DFT results

interstitial H in amorphous In-Ga-Zn oxide (In:Ga:Zn = 2:1:2), 161-atom sample no. 2 by HSE06 (relaxed in HSE06) + transition-state theory with r²SCAN prefactors (remark: a learned potential made the glass; the activation energy is too high, to judge by measurements) → log10 D$_{0}$ (cm²/s), q = +1, 100–400 °C -0.6
interstitial H in amorphous In-Ga-O with an In/Ga atomic ratio of 1/5, 180-atom sample no. 2 by HISS + transition-state theory with r²SCAN prefactors (remark: a learned potential made the glass; the activation energy is too high, to judge by measurements) → log10 D$_{0}$ (cm²/s), q = +1, 100–400 °C -2.2
hydrogen interstitial defect in amorphous In-Ga-Zn oxide of metal composition In:Ga:Zn = 1:4:1, 174-atom sample no. 6 by HSE06 + transition-state theory with r²SCAN prefactors (remark: a learned potential made the glass; the activation energy is too high, to judge by measurements) → log10 D$_{0}$ (cm²/s), q = +1, 100–400 °C -1.0